First-principles data

Compound  System  Functional  Remark  Result
amorphous InGaZnO4  Ga atom (bonded to 4 O; 3.21 Å from the defect) at interstitial H (charge -1; as H on metal; nearest metals In at 1.8 Å, In at 1.9 Å, Ga at 3.1 Å, Ga at 3.2 Å and Zn at 3.4 Å)  LAK on r²SCAN geometries  such values missed their lab check; a learned potential made the glass; usually not the lowest form at this charge; includes a lasting rearrangement of the glass  ⁷¹Ga quadrupole coupling C_Q (eQV_zz/h) 13.0 MHz
Ga$_{2}$O$_{3}$ (amorphous)  Ga atom (with a share of the trapped electrons; neighbours O at 1.84, 1.89 and 1.93 Å; nearest metal Ga at 2.49 Å; 1.61 Å from the defect) at an O vacancy (charge 0; the missing O was bonded to 3 Ga; nearest metals Ga at 1.6 Å, Ga at 1.6 Å, Ga at 3.0 Å, Ga at 3.1 Å and Ga at 3.8 Å)  LAK on r²SCAN geometries  such values missed their lab check; a learned potential made the glass  ⁷¹Ga quadrupole coupling C_Q (eQV_zz/h) 18.4 MHz; EFG asymmetry parameter η 0.79
amorphous In-Ga-Zn oxide (In:Ga:Zn = 1:2:1)  Ga atom (bonded to 5 O; to 4 O without the defect; 4.00 Å from the defect) at an O vacancy holding one H (charge -1; as H on metal; the missing O was bonded to 2 In and 1 Ga; nearest metals Ga at 1.6 Å, In at 1.9 Å, In at 2.3 Å, In at 3.2 Å and Zn at 3.3 Å)  DFT (r2SCAN)  such values missed their lab check; a learned potential made the glass; metals trap two of the electrons, and in HSE06 such forms are almost never as stable as charge +1  ⁷¹Ga quadrupole coupling C_Q (eQV_zz/h) -10.2 MHz; EFG asymmetry parameter η 0.69
amorphous 3:1:1 indium-gallium-zinc oxide  Ga atom (bonded to 4 O; 3.86 Å from the defect) at an O vacancy holding one H (charge -1; as H on metal; the missing O was bonded to 3 In and 1 Ga; nearest metals Ga at 1.4 Å, In at 2.0 Å, In at 2.5 Å, In at 3.6 Å and Ga at 3.9 Å)  HSE06 on r²SCAN geometries  such values missed their lab check; a learned potential made the glass; metals trap two of the electrons, and in HSE06 such forms are almost never as stable as charge +1  ⁷¹Ga quadrupole coupling C_Q (eQV_zz/h) 9.7 MHz
amorphous In-Ga-Zn oxide (In:Ga:Zn = 2:3:1)  Ga atom (bonded to 4 O at 1.80 to 1.89 Å), defect-free, quenched sample 2  LAK on r²SCAN geometries  such values missed their lab check; a learned potential made the glass  ⁷¹Ga quadrupole coupling C_Q (eQV_zz/h) -15.2 MHz
amorphous In-Ga-Zn oxide (In:Ga:Zn = 3:2:1)  Ga atom (bonded to 4 O; 2.81 Å from the defect) at an O vacancy holding one H (charge -1; as H on metal; the missing O was bonded to 2 In and 1 Zn; nearest metals In at 2.0 Å, Zn at 2.3 Å, In at 2.5 Å, Ga at 2.8 Å and Ga at 3.4 Å)  LAK on r²SCAN geometries  such values missed their lab check; a learned potential made the glass; it may ionize in a larger cell; metals trap two of the electrons, and in HSE06 such forms are almost never as stable as charge +1  ⁷¹Ga quadrupole coupling C_Q (eQV_zz/h) -17.5 MHz
amorphous 4:2:3 indium-gallium-zinc oxide  Ga atom (bonded to 4 O at 1.78 to 1.91 Å), defect-free, quenched sample 5  DFT (r2SCAN)  such values missed their lab check; a learned potential made the glass; the sign means little, as η is near 1  ⁷¹Ga quadrupole coupling C_Q (eQV_zz/h) -23.2 MHz; EFG asymmetry parameter η 0.93
amorphous 3:1:2 indium-gallium-zinc oxide  Ga atom (bonded to 4 O; 3.52 Å from the defect) at an O vacancy holding one H (charge +1; as H on metal; the missing O was bonded to 1 In and 3 Zn; nearest metals Zn at 2.0 Å, In at 2.1 Å, Zn at 2.4 Å, Zn at 2.5 Å and Zn at 3.4 Å)  LAK on r²SCAN geometries  such values missed their lab check; a learned potential made the glass  ⁷¹Ga quadrupole coupling C_Q (eQV_zz/h) 16.5 MHz
amorphous Ga-Zn mixed oxide with a molar Ga-to-Zn ratio of 2:1  Ga atom (bonded to 4 O; 2.26 Å from the defect) at an O vacancy (charge 0; the missing O was bonded to 3 Ga; nearest metals Ga at 1.4 Å, Ga at 1.6 Å, Ga at 2.3 Å, Ga at 3.4 Å and Zn at 3.4 Å)  LAK on r²SCAN geometries  such values missed their lab check; a learned potential made the glass  ⁷¹Ga quadrupole coupling C_Q (eQV_zz/h) 30.4 MHz
amorphous 1:3:6 indium-gallium-zinc oxide  Ga atom (bonded to 4 O; 2.81 Å from the defect) at an O vacancy (charge +2; the missing O was bonded to 1 In, 2 Ga and 1 Zn; nearest metals Zn at 2.3 Å, In at 2.6 Å, Ga at 2.8 Å, Ga at 2.9 Å and Ga at 3.1 Å)  HSE06 on r²SCAN geometries  such values missed their lab check; a learned potential made the glass  ⁷¹Ga quadrupole coupling C_Q (eQV_zz/h) 25.6 MHz
amorphous In-Ga mixed oxide with a molar In-to-Ga ratio of 1:2  Ga atom (bonded to 5 O; to 6 O without the defect; 2.25 Å from the defect) at an O vacancy (charge +2; the missing O was bonded to 4 Ga; nearest metals Ga at 2.1 Å, Ga at 2.1 Å, Ga at 2.1 Å, Ga at 2.2 Å and Ga at 3.3 Å)  LAK on r²SCAN geometries  such values missed their lab check; a learned potential made the glass  ⁷¹Ga quadrupole coupling C_Q (eQV_zz/h) -12.2 MHz
amorphous In-Ga mixed oxide with a molar In-to-Ga ratio of 1:1  Ga atom (bonded to 5 O at 1.85 to 2.09 Å), defect-free, quenched sample 3  HSE06 on r²SCAN geometries  such values missed their lab check; a learned potential made the glass  ⁷¹Ga quadrupole coupling C_Q (eQV_zz/h) -20.3 MHz
amorphous Ga-Zn oxide (Ga:Zn = 5:1)  Ga atom (bonded to 4 O; 3.96 Å from the defect) at interstitial H (charge +1; as a hydroxyl; nearest metals Ga at 2.5 Å, Zn at 2.6 Å, Ga at 2.8 Å, Ga at 3.4 Å and Zn at 3.5 Å)  HSE06 on r²SCAN geometries  such values missed their lab check; a learned potential made the glass; includes a lasting rearrangement of the glass  ⁷¹Ga quadrupole coupling C_Q (eQV_zz/h) 21.1 MHz
amorphous 1:3:2 indium-gallium-zinc oxide  Ga atom (bonded to 4 O at 1.83 to 1.92 Å), defect-free, quenched sample 4  HSE06 on r²SCAN geometries  such values missed their lab check; a learned potential made the glass  ⁷¹Ga quadrupole coupling C_Q (eQV_zz/h) 22.4 MHz
amorphous 2:1:1 indium-gallium-zinc oxide  Ga atom (neighbours O at 1.84, 1.86 and 1.94 Å; H at 1.58 Å; nearest metal Zn at 2.85 Å; 1.58 Å from the defect) at an O vacancy holding two H (charge 0; as two H on metals; the missing O was bonded to 1 In, 1 Ga and 1 Zn; nearest metals Zn at 1.5 Å, Ga at 2.0 Å, In at 2.2 Å, Ga at 2.8 Å and Zn at 3.7 Å)  HSE06 on r²SCAN geometries  such values missed their lab check; a learned potential made the glass; the sign means little, as η is near 1  ⁷¹Ga quadrupole coupling C_Q (eQV_zz/h) -21.3 MHz; EFG asymmetry parameter η 0.93
amorphous Ga-Zn oxide (Ga:Zn = 1:2)  Ga atom (bonded to 4 O; 2.96 Å from the defect) at an O vacancy (charge +2; the missing O was bonded to 2 Ga and 2 Zn; nearest metals Ga at 2.1 Å, Zn at 2.4 Å, Zn at 2.8 Å, Ga at 3.0 Å and Zn at 3.4 Å)  LAK on r²SCAN geometries  such values missed their lab check; a learned potential made the glass; includes a lasting rearrangement of the glass; the sign means little, as η is near 1  ⁷¹Ga quadrupole coupling C_Q (eQV_zz/h) 32.1 MHz